Computed values

| Compound | System | Method | Remark | Equilibrium charge state at E_F = E_VBM of Si [e] | Charge state of lowest formation energy at the Si conduction band minimum [e] |
|---|---|---|---|---|---|
| interstitial H near the interface of nitrided SiO2 on Si(110) | 0.5 Å inside a-SiO2 from interface 1, coordinated by 1 N (q = +1) or 1 Si (q = -1) | TASK | one site in one model; shallow levels aren't counted | 1 | -1 |
| Si(001)/Si4O5N2 interface | Si dangling bond (backed by three Si, a centre of the Pb family) with B in place of the Si near the interface, distance from interface 1 into the Si: 0.9 Å | HSE | one site in one model; shallow levels aren't counted | 0.00 | -1 |
| O vacancy with added 2 H near the interface of La-doped HfO2/SiO2 on Si(001) | 0.2 Å into a-HfO2 from interface 2 (first SiO2-HfO2 interface) | HSE | one site in one model; shallow levels aren't counted; the passivant doesn't stay bonded at the defect; its depth differs with its charge | 4 | 0.00 |